Calculated properties

At the DFT-LDA level, CaAl₂Ge₂ (space group P3̄m1) (uniaxial ε_[0001] = +1.6%, ε⊥ = 0) shows a density of states within about 0.2 eV of the Fermi level of 0.114 states/eV per atom, an energy relative to the unstrained cell of 1.725 meV/atom and a uniaxial stress, positive in tension of 1.609 GPa.